Calculated properties

When AgLuTe2 [P-42_1m, No. 113] is calculated with DFT (r2SCAN) (remark: without LO-TO splitting), the ω_max(Γ) is 149 1/cm.
We ran r2SCAN+rVV10 on Mg3Si6P8 [P4332] (remark: without LO-TO splitting) and found that its ω_max(Γ) is 529 1/cm.
When Ag2SeI6 [C2/m, No. 12] is calculated with r2SCAN+rVV10 (remark: without LO-TO splitting), the ω_max(Γ) is 172 1/cm.
We ran DFT (r2SCAN) on NaSbP2Se6 [P2_1, No. 4] (remark: without LO-TO splitting) and found that its ω_max(Γ) is 516 1/cm.